[r2SCAN meta-GGA] beta-cristobalite silica [I-42d, tetragonal]: effective mass of electrons = 0.55 mₑ; vs lab value: SiO2 (amorphous): electron mass = 0.5 m_e (film, tunnelling effective mass, thermally grown thin oxide, Fowler-Nordheim tunnelling)